DFT results

Rb(Cs) (3-fold site) in In₂Cs₄S₅ (P1̄, No. 2) (substitution level 1/16) was studied in r2SCAN, where its substitution energy equals 0.11 eV. Al substituting for Ga (site 1 of 5) in Ba2CuGa7 (C222) (1 in 21) was studied in HSE06, where its substitution energy equals 0.13 eV. Si substituting for As (site 2 of 2) in La6GeAs3S2 (P-1) (1 in 9) was studied in SG4 (remark: doubtful: it includes the strain energy of another functional's geometry), where its substitution energy equals 2.09 eV. Se(Cl) (site 2 of 2) in SnTl₂SrCl₆ (R3, No. 146) (substitution level 1/18) was studied in SCAN+rVV10 (remark: doubtful: it includes the strain energy of another functional's geometry), where its substitution energy equals 2.43 eV. Cl(S) (site 5 of 6) in Zn₂CdMg₃S₆ (R3m, No. 160) (substitution level 1/18) was studied in LDA (remark: doubtful: it includes the strain energy of another functional's geometry), where its substitution energy equals 0.91 eV. Within PBEsol, Sb substituting for Si in SrNiSi2 (R-3m) (1 in 16) is found to have a substitution energy of 0.53 eV. Cu(Pd) (next to 6 Ca and 3 Sn) in SnPdCa (P31m, No. 157) (substitution level 1/9) was studied in MACE-MPA-0 (machine-learned potential), where its substitution energy equals 1.18 eV. Within HSE06, Ta(W) (site 1 of 2) in WCa₃O₆ (R3̄, No. 148) (substitution level 1/4) (remark: doubtful: it includes the strain energy of another functional's geometry) is found to have a substitution energy of 0.36 eV.